DFT results

formula  symmetry  functional  volume [Å³ per atom]
RhMo2C  P63/mmc  DFT (r2SCAN)  12.9